YbGePCl (R3m, no. 160)
functional: rev-vdW-DF2
formation energy: -1.28 eV per atom